Compound; Space group; System; Theory; Remark; Result
Ru(0001) surface alloy with 25 at.% Ge in the outermost layer; -; -; GGA-PBEsol; the added element's arrangement is assumed; vacuum work function 4.81 eV
diamond cubic Si; Fd-3m; Bi on Si's site, charge +1, no free-carrier scattering, 1e20 defects/cm³; HSE06 (partly with r2SCAN force constants) + T-matrix and Boltzmann transport; "the same calculation in r2SCAN missed its lab check on dopants that give free carriers; from a small supercell, whose images affect the defect strongly"; "lattice thermal conductivity κL at 300 K in the mass-only approximation for defect scattering 59.7 W/(m K); LTC at 300 K with the defect modelled solely by changes in interatomic force constants 145 W/(m K)"
dissociation of Zn(acac)* into Zn* and acac* on Ir(111); -; acac: acetylacetonate; optB88-vdW//rev-vdW-DF2; the same calculation in rev-vdW-DF2 missed its lab check; activation barrier relative to the adsorbed reactant 0.61 eV
molybdenum interstitial in amorphous La2O3; -; defect charge +3, EF at mid-gap, mean over cells (lowest-energy site in each); HSE06 on r2SCAN geometries; "not checked against measurements; a learned potential made the glass; the glass settled further in some cells; this method may prefer other sites"; insertion energy relative to an isolated Mo atom -5.48 eV
a-Al2O3 with an OH site density of 7.2 sites/nm²; -; full inhibitor layer of methanesulfonic acid (bound by MeSO3H + OH* → CH3SO3* + H2O), 1.11 nm² periodic slab, molecular surface concentration 3.6 nm⁻²; r2SCAN+rVV10; "one patch of a glass that a learned potential made; the slab has a lower form"; "HOMO level of the slab relative to vacuum -6.58 eV; LUMO energy of the slab relative to the vacuum level -2.13 eV"
one Mo atom on unsupported 1H-MoS2 monolayer with three S columns removed around a single ring; -; landing site, 75 atoms in the sheet supercell; r2SCAN+rVV10; -; "E_HOMO − E_vac (atom side) -5.61 eV; energy of the lowest unoccupied state referenced to the atom-side vacuum level -4.87 eV"
H interstitial in amorphous Ga-Zn-O (Ga:Zn = 1:5); -; averaged over samples; HISS; "a learned potential made the glass; the activation energy is too high, to judge by measurements"; effective long-range hopping barrier with the deepest site as energy zero, charge +1 1.42 eV
the Al-terminated θ-CuAl2(110) / 3.3 N atoms per nm² / Al2-terminated θ-CuAl2(110) junction; -; listed from the bottom up, close-packed rows parallel; r²SCAN; "this method missed its lab check; an idealized interface"; work of separation along the weakest cleavage plane 2.39 J/m^2
amorphous MoO3 with an OH density of 4.1 nm⁻², as a model of native Mo oxide; -; "MoCl5 adsorbed on a full inhibitor layer of aniline (bound by aniline + OH* → C6H6N* + H2O; 2.7 per nm²), surface cell area 1.46 nm², p = 10 Pa"; transition-state theory on HSE06-D3(BJ)//r2SCAN+rVV10; "not checked against measurements; one patch of a glass that a learned potential made; with estimated vibrations"; base-10 logarithm of the equilibrium fractional coverage of the intact adsorbate at 400 °C, without reactions -5.0
isolated neutral Mg–W diatomic system; -; lowest electronic state found, relative to the separated-atom limit; scalar-relativistic CCSD(T); "not checked against measurements; lacks spin-orbit coupling, which matters here; less sure, as one determinant describes the pair poorly"; interaction energy at a separation of 0.9 Å 164.9 eV
extra H atom at an interstitial site near the amorphous HfO2/amorphous InGaZn4O7 interface; -; amorphous InGaZn4O7 layer, 1.6 Å away from interface 2, bonded to 1 oxygen when the charge is +1, and to 1 hafnium and 2 zinc when it is -1, Fermi level at the top of the valence band of amorphous InGaZn4O7, with respect to H2 molecules; r²SCAN; "one site in one model; its depth differs with its charge; not checked against measurements"; formation energy, charge state -1 3.27 eV
Sn substituting for Mo at the (112)[1-10] symmetric tilt grain boundary in C11b MoSi2; -; 1.22 solute atoms per nm²; r²SCAN; not checked against measurements; segregation energy from the same sort of site in bulk MoSi2 (negative if bound) at the most stable site -2.94 eV